an SnS-type monolayer of GeSe (at +2% strain along the armchair axis with the other axis held, relaxed from a polar start) was studied in r2SCAN+rVV10 (remark: not checked against measurements), where its shortest Ge-Se distance (Ge with 5 neighbors) equals 2.53 Å and its longest Ge-Se distance (Ge with 5 neighbors) equals 3.53 Å.